First-principles data

With PBEsol, we obtain for MgZrO<sub>3</sub> [Amm2, #38] a calculated band gap of 2.09 eV.